{"compound": "Ba2Bi2O2Te3", "space_group": "No. 12", "system": "(010) face, 6.5 Å thick film", "method": "HSE06", "calculated electronic band gap [eV]": 0.00}
{"compound": "Mg2Y3Sc", "space_group": "No. 123", "method": "v2-sregTM", "calculated electronic band gap [eV]": 0.00}
{"compound": "Ga3NPSb", "space_group": "No. 44", "method": "HSE03", "calculated electronic band gap [eV]": 0.00}
{"compound": "NiS2", "space_group": "No. 14", "system": "isolated sheet, 2 monolayers", "method": "HISS", "calculated electronic band gap [eV]": 2.65, "expt.": "bulk NiS2 (vaesite, Pa-3): band gap = 0.3 eV (300 K, approximate value)"}
{"compound": "InGaAl2O6", "space_group": "C2/c", "system": "(001) surface, 5.2 Å film", "method": "WC", "calculated electronic band gap [eV]": 1.39}
{"compound": "MoPd12", "space_group": "No. 204", "system": "(001) face, 11.0 Å thick film", "method": "HSE06", "calculated electronic band gap [eV]": 0.00}
{"compound": "Ta3MoSi2", "space_group": "No. 42", "system": "(110) face, 6.5 Å thick film", "method": "HSE12s+SOC", "calculated electronic band gap [eV]": 0.00}
{"compound": "Sc2S3", "space_group": "No. 167", "system": "(10-10) face, 3.7 Å thick film", "method": "r²SCAN", "calculated electronic band gap [eV]": 2.75, "expt.": "bulk Sc2S3 (Fddd): band gap = 2.8 eV"}
{"compound": "Zn3Se2Te", "space_group": "No. 157", "method": "HSE06", "calculated electronic band gap [eV]": 1.93}
{"compound": "SrWGaO5", "space_group": "C2/c", "method": "HSE06", "calculated electronic band gap [eV]": 0.00}
{"compound": "Co3Pt4Cu", "space_group": "No. 123", "method": "HSE06", "calculated electronic band gap [eV]": 0.00}
{"compound": "La2PbI2", "space_group": "No. 166", "method": "HSE06+D3", "calculated electronic band gap [eV]": 0.60}
{"compound": "FePd2Cu", "system": "slab model of the (100) surface, thickness ≈ 8 Å, indexed as {110} in the underlying tetragonal cell, Ag substituted for the outermost Cu", "method": "HISS", "calculated electronic band gap [eV]": 0.00}
{"compound": "NaCuS", "space_group": "Cmcm", "method": "HSE06", "calculated electronic band gap [eV]": 1.49}
{"compound": "CaZrP2", "space_group": "No. 160", "system": "(11-20) face, 5.7 Å thick film", "method": "r2SCAN+SOC", "calculated electronic band gap [eV]": 0.19}
{"compound": "La5PAs4", "space_group": "Immm", "system": "(100) surface, 6.5 Å film", "method": "HSE03+SOC", "calculated electronic band gap [eV]": 0.00}
{"compound": "Ta5Nb2MoC8", "space_group": "No. 6", "method": "r²SCAN", "calculated electronic band gap [eV]": 0.00}
{"compound": "Co8Ga", "space_group": "No. 139", "method": "HSE06", "calculated electronic band gap [eV]": 0.00}
{"compound": "Ca4Sn2N", "system": "slab model of the (001) surface, around 7 Å in thickness, indices relative to the ordered structure's axes, outermost Ca exchanged for Cd", "method": "r²SCAN", "calculated electronic band gap [eV]": 0.00}
{"compound": "PbCO2Cl", "space_group": "No. 12", "system": "(110) face, 4.1 Å thick film", "method": "HSE12s", "calculated electronic band gap [eV]": 4.67}
{"compound": "PtNi2", "space_group": "No. 63", "system": "(001) face, 9.2 Å thick film", "method": "HSE06", "calculated electronic band gap [eV]": 0.00}
{"compound": "Zr3FeAl3Si2", "space_group": "No. 189", "method": "HSE06", "calculated electronic band gap [eV]": 0.00}
{"compound": "TaMn2Si", "space_group": "Fm-3m", "system": "(110) surface, 4.1 Å film", "method": "GGA-PBEsol", "calculated electronic band gap [eV]": 0.00}
{"compound": "SrCaHgAs2", "space_group": "Cmc21", "system": "(110) surface, 12.7 Å film", "method": "HSE06", "calculated electronic band gap [eV]": 1.07}